Simulation summary

crystal  space group  system  functional  result
HfWTa₂Si₄  Pm, no. 6  -  BLYP  calculated band gap Eg 0.0 eV
Bi₂Te  Cmce, no. 64  at p = 6 GPa  DFT-PBEsol  volume 29 Å3/atom